Calculated properties

In$_5$GaAs$_3$Sb$_3$ (Pmm2)
functional: SCAN0
remark: doubtful
calculated minimum direct band gap: 0.405 eV